Crystal & Case & Functional & Remark & Initial-state Zn 1s binding-energy shift (relative to its element's mean in the defect-free film) [eV] & Initial-state Zn 1s binding-energy shift (relative to the same atom without the defect) [eV] \\
\hline
InGaZnO₄ in the amorphous phase & Zn atom (bonded to 4 O; 4.00 Å from the defect) at an O vacancy holding two H (charge +2; as one H on metal and a hydroxyl; the missing O was bonded to 2 In, 1 Ga and 1 Zn; nearest metals In at 2.0 Å, Zn at 2.1 Å, Ga at 2.3 Å, In at 2.8 Å and Zn at 3.2 Å) & DFT (r2SCAN) & not checked against measurements; a learned potential made the glass; without the cell's charged background, about 0.2 eV higher per unit of positive charge; with the core hole its sign may differ & 0.46 & 0.10 \\